the gas-phase dissociative ionization e⁻ + PCl2(OiPr) → PCl2⁺ + OiPr + 2 e⁻ was studied in r2SCAN-D4//ωB97X-D3(BJ) (remark: not checked against measurements), where its 0 K thermochemical limit for the reaction equals 12.25 eV.
Within transition-state theory with Eckart tunneling on r2SCAN-D4//ωB97X-D3(BJ), the gas-phase protolysis WH2Cp2 + HI → WH2CpI + CpH (remark: the same calculation in ωB97M-V missed its lab check on rates) is found to have a log₁₀[k_∞(100 °C)/(cm³ molec⁻¹ s⁻¹)] of -23.8, a log₁₀[k_∞(200 °C)/(cm³ molec⁻¹ s⁻¹)] of -21.3, a log₁₀[k_∞(300 °C)/(cm³ molec⁻¹ s⁻¹)] of -19.9 and a log₁₀[k_∞(400 °C)/(cm³ molec⁻¹ s⁻¹)] of -18.9.